Calculated properties

Crystal	Symmetry	Case	Theory	Remark	Result
HfZrO4	Pc	Mg on Hf's site next to a vacancy of O, on the O site with 2 Hf + 1 Zr neighbours at a mean 2.11 Å, net spin 1 μB at charge -1 and 0 μB at charge -2, in a metastable form at charge -2	HSE06	the host also self-traps holes; such values missed their lab check	photoluminescence linewidth at 0 K for recombination of a valence-band hole with the defect in charge state -2 0.50 eV
alpha-aluminium oxide	R-3c	pair made of chlorine on the oxygen site and chlorine on the oxygen site, charge +1, spin 1/2, about C1 symmetry, nucleus: Cl with 3 Al at 2.13 to 2.31 Å, part of the defect, 2.79 Å from the atom with the most spin	HSE06	this charge is never the stable one; the isotropic part lacks core polarization; in a test radical the isotropic part was over 25% off the all-electron value	smallest-magnitude principal component of A(³⁵Cl) 1.87 MHz; ³⁵Cl A-tensor eigenvalue with the middle absolute value 1.93 MHz; largest-magnitude principal value of the ³⁵Cl hyperfine tensor 2.36 MHz
SiI3OC(CH3)(CHC(CH3)(O)) adsorbed on Ni/Si-terminated NiSi(010) (axes b < a < c)	-	-	rev-vdW-DF2	this method missed its lab check on binding energies; a lower, chelated state may have been missed	ΔG_ads (harmonic approximation, 200 °C, 10 Pa) -1.22 eV; ΔG_ads (harmonic approximation, 300 °C, 10 Pa) -0.87 eV; ΔG_ads (harmonic approximation, 400 °C, 10 Pa) -0.53 eV
ferroelectric orthorhombic (Pca2_1) Hf0.5Zr0.5O2 with 3.12% uncompensated oxygen vacancies (per O site)	-	(111) film with ε_xx = ε_yy = 0% in the film plane, one Hf16Zr16O62 SQS supercell, homogeneous reversal, former spacer layers carrying the polarization afterwards and former polar layers acting as spacers	HSE06 on r2SCAN+rVV10 geometries	not checked against measurements	polarization switching barrier 61.0 meV per formula unit
Al7BN8	Cm	gold on the aluminum site, ordered alloy, 4-fold N-coordinated 4b site, mean host bond length 1.90 Å, pure-element chemical potentials	rev-vdW-DF2 with HSE06 band edges	not converged with the cell's size; not checked against measurements	formation energy for E_F in the middle of the band gap 6.95 eV; thermodynamically stable charge state at E_F = E_VBM + E_g/2 -2 e
amorphous 3:1:1 indium-gallium-zinc oxide	-	O atom (bonded to 1 In, 1 Ga and 2 Zn; 2.93 Å from the defect) at an O vacancy with one H 4.0 Å away (charge -1; as H on metal; the missing O was bonded to 2 In and 2 Zn; the metals nearest to the vacant site are Ga at 1.6 Å, In at 1.6 Å, Zn at 2.1 Å, Ga at 3.2 Å and Zn at 3.4 Å)	HSE06 on r2SCAN geometries	such values missed their lab check; a learned potential made the glass; it may ionize in a larger cell; metals trap two of the electrons, and in HSE06 such forms are almost never as stable as charge +1; the sign means little, as η is near 1	C_Q(¹⁷O) 2.68 MHz
Ga-Zn-O in the amorphous phase (Ga:Zn at. ratio 1:1)	-	Zn atom (neighbours O at 1.90, 1.90, 2.10 and 2.19 Å; nearest metal Zn at 3.05 Å; 4.84 Å from the defect) at an O vacancy holding one H (charge 0; as H on metal; the missing O was bonded to 1 Ga and 3 Zn; nearest metals Zn at 1.8 Å, Zn at 1.9 Å, Ga at 1.9 Å, Ga at 2.9 Å and Zn at 3.0 Å)	LAK on r2SCAN geometries	not checked against measurements; a learned potential made the glass; it may ionize in a larger cell; the isotropic part lacks core polarization; this form is never the stable one in HSE06	contact hyperfine coupling to the Zn-67 nucleus 31.3 MHz; ⁶⁷Zn hyperfine coupling A_xx (smallest-magnitude principal value) 30.5 MHz; ⁶⁷Zn hyperfine tensor eigenvalue of second-largest magnitude 30.9 MHz; principal ⁶⁷Zn hyperfine coupling constant of largest magnitude 32.6 MHz
SiC	P63mc	interstitial C at the C core of the basal 90° Shockley partial, 4H polytype, Burgers vector 1/3⟨1-100⟩, line along ⟨11-20⟩, glide plane (0001), core structure: glide set, with the single-period reconstruction, one defect per 12.3 Å of line	r2SCAN	this method missed its lab check in Si; may include the metastable core's own relaxation	dislocation binding energy for a Fermi level 0.51 eV above the valence band maximum, positive if attractive 4.81 eV; dislocation binding energy for a Fermi level 2.07 eV above the valence band maximum, positive if attractive 5.81 eV
Ga-Zn-O in the amorphous phase (Ga:Zn at. ratio 1:5)	-	O atom (neighbours Zn at 1.86 Å (which has 3 O), Zn at 1.99 Å (4 O), Zn at 2.05 Å (4 O), Zn at 2.08 Å (5 O); 4.0 Å from the defect) at interstitial H (charge -1; as H on metal; nearest metals Zn at 1.6 Å, Zn at 1.7 Å, Zn at 3.1 Å, Zn at 3.5 Å and Ga at 3.5 Å)	LAK ΔSCF on r2SCAN geometries	not checked against measurements; a learned potential made the glass; usually not the lowest form at this charge; includes a lasting rearrangement of the glass; without the cell's charged background, about 0.2 eV higher per unit of positive charge	XPS chemical shift ΔE_b of the O 1s level relative to its mean in the defect-free film 0.01 eV
gas-phase dissociative ionization e⁻ + NbF5(NMe3) → NbF4(NMe3) + F⁺ + 2 e⁻	-	-	PBE0-D3(BJ)//ωB97X-D3(BJ)	not checked against measurements	reaction threshold energy from thermochemistry at 0 K 22.64 eV
MgO(111) after fluorination, with 13.1 bridging F/nm², plus 8.7 HF/nm² adsorbed	-	removal of one surface atom as MgF2(g), 0.92 nm^2 surface supercell	HSE06//r2SCAN+rVV10	not checked against measurements; a rebuilt layer, which a real surface needn't reach; an upper bound	minimum removal energy over the sites sampled, any ligands coming from the surface 4.57 eV
O interstitial near the HfSiO4–Si(001) interface	-	0.8 Å into the amorphous HfSiO4 from interface 2, the lower (001) face of Si against HfSiO4, bonded to 2 Hf at charge 0, bonded to 1 Hf + 1 Si at charge -2	HISS	one site in one model; shallow levels aren't counted; includes a wider rearrangement of the stack; the defect moves or rebonds away from this site; its depth differs with its charge	equilibrium charge state at E_F = E_VBM of Si 0.00 e; most stable charge state for a Fermi level at the Si conduction-band edge -2 e
Hf atom occupying an Ru site in amorphous Ru72B28	-	mean of the per-site values	PBEsol on r2SCAN geometries	not checked against measurements; a learned potential made the glass; only 1 site gave a value; sites were chosen for an easy hop of the host's atom	vacancy-mediated migration barrier into an adjacent Ru vacancy 0.41 eV
silicon (001) (clean, 2x1 reconstruction)	-	band of the antisymmetric deformation of SiH3 bonded to C (mixed with the umbrella of SiH3 bonded to C; 2 modes per cell) at the reacting site after the step SiH4(g) → SiH3* + H* (at the two atoms of one dimer (bare Si and bare C)), supercell cross-section 2.4 nm²	PBEsol	another conformer than in r2SCAN+rVV10; the product may have lower forms	intensity-weighted centroid of the harmonic frequencies 883 cm-1
Si2N2O (disilicon dinitride oxide)	Cmc21	silver interstitial migration, path: the lowest for long-range travel along one line, charge 0	HSE06	the supercell may bias an open shell's anisotropy; not checked against measurements	lowest eigenvalue of the saddle-point elastic dipole tensor relative to the orientation-averaged ground state (positive for lattice expansion) -2.5 eV; intermediate principal value of the saddle-point elastic dipole tensor relative to the orientation-averaged ground state (positive = expansive) 1.2 eV; largest principal value of the saddle-point elastic dipole tensor relative to the orientationally averaged ground-state dipole tensor (positive for lattice expansion) 4.2 eV
single rhenium atom on free-standing graphene with a divacancy whose 4 rim atoms alternate N, O, N, ...	-	-	RPBE on r2SCAN+rVV10 geometries	the same calculation in r2SCAN+rVV10 missed its lab check; a lower state that displaces an atom of the sheet isn't counted	E_ads at the most favorable site, referenced to the isolated atom, positive for binding 3.38 eV; relative energy of the deepest site (zero: adatom on pristine sheet) -3.93 eV